Calculations on Co5Ba5O14 (P-3m1, no. 164) with r2SCAN yield a volume of 14 Å3/atom.
Calculations on In3AsP2 (Imm2, no. 44) (temperature: 300) with HSE06 yield a c-axis κ_l at T = 300 K obtained by solving the BTE at the HSE06 level of 45.91 W/m·K.
Experimentally, Ge2S3 (amorphous) has a shear modulus of 10.46 GPa (glass, listed for glass transition range). Calculations on Ge2S3 (C2/m, no. 12) with r2SCAN+rVV10 yield a modulus of rigidity of 7 GPa and a Young's modulus (Y) of 18 GPa.
With r2SCAN+U+rVV10, we obtain for InMnBr3 (Pnma, no. 62) a volume of 28 Å3/atom.
Calculations on Co2Si3 (Pcca, no. 54) with r2SCAN yield an RMS Fermi velocity v_F,rms of 3.35 10⁵ m/s, a ħω_p,a of 2.82 eV, a Drude plasma frequency for E ∥ b of 4.11 eV and an ω_p,c of 2.71 eV.
With r2SCAN, we obtain for Rh3Sb (Pmmn) a density of 11.77 g cm⁻³, a formation energy ΔE_cp relative to the most competing phases of 79 meV/atom, an atomization energy per atom of 4.92 eV per atom and a density of states at the Fermi energy of 1.02 per eV per atom.
With r2SCAN, we obtain for chalcopyrite BeGeAs2 a κ_L along the highest-κ direction at 300 K (r2SCAN, BTE) of 46.46 W/m·K and a r2SCAN isotope effect P = (κ_pure − κ_nat)/κ_nat on the lattice thermal conductivity at 300 K of 5.92 %.
With r2SCAN, we obtain for the (100) surface of Ag3Sc (Pmmn, no. 59) a work function of 4.1 eV.
Calculations on In4CdSb4Se (R3m, no. 160) with r2SCAN yield a MFP below which phonons contribute 50% of κ_lat at 300 K (r²SCAN, BTE) of 168.8 nm and a r2SCAN BTE 4ph share of heat-carrying phonon scattering at T = 300 K of 18.9 %.
With derived from AMSET without the carriers' screening of phonons (r2SCAN's bands fitted to HSE06's, with spin-orbit coupling), and from the phonons' Boltzmann equation (r2SCAN), we obtain for ordered CdSe0.5S0.5 (P3m1, no. 156) a peak p-type ZT at 600 K with the lattice thermal conductivity scaled from 300 K of 0.1.
Calculations on CuGaGeS4 (I-4) with HSE06 with spin-orbit coupling where it matters, over all directions yield an electron effective mass of 0.36 m_0.
With the Bethe-Salpeter equation for an X-ray absorption spectrum (on r2SCAN's bands), we obtain for Sb2OSeS (C2/m, no. 12) a S K-edge XANES first-peak cross section (BSE) of 0.30 Mb.